Computed values

With r²SCAN+rVV10, we obtain for GaTcI3Cl4 (space group P21/m) a crystallographic density D_x of 4.20 g/cc, a decomposition energy ΔE_d (compound minus competing phases) of 42 meV/atom and a cohesive energy of the solid of 2.94 eV/atom. With r²SCAN+rVV10, we obtain for Br2FMo (space group Pmmn, No. 59) a formation enthalpy of -1.31 eV/atom. With HSE06, we obtain for Cl2HLa (space group P63/mmc, No. 194) a formation enthalpy of -2.02 eV/atom. Calculations on HMnO2 (space group Pmn21, No. 31) with r²SCAN+rVV10 yield a maximum local moment m_max of 3.21 μB, a magnetisation μ_0M of 0.00 T and a min(E_non-FM) − E_FM of -66 meV per magnetic atom.